First-principles data

1. MgZn3O4 (R3m), -1% uniaxial strain along [1-100]: rigid-ion Morse (force field) V/N 12 Å³/atom
2. Mg3Zr2O7 (Cmc21): MACE-MPA-0 (machine-learned potential) V/N 12 Å³/atom